First-principles data

compound & method & remark & per-path rate constant for interlayer hopping down the step at 25 °C [s⁻¹] & per-path rate constant for interlayer hopping down the step at 100 °C [s⁻¹] & per-path rate constant for interlayer hopping down the step at 250 °C [s⁻¹] & per-path rate constant for interlayer hopping down the step at 400 °C [s⁻¹] \\
\hline
single zinc adatom at an A-type step, with its square microfacet, on Ir(111) & transition-state theory on PBEsol with r²SCAN+rVV10's prefactor & the same calculation in r2SCAN+rVV10 missed its lab check on barriers; only a scale, as the barrier is under 3 kT & 1.5e+11 & 2.5e+11 & 4.6e+11 & 6.4e+11 \\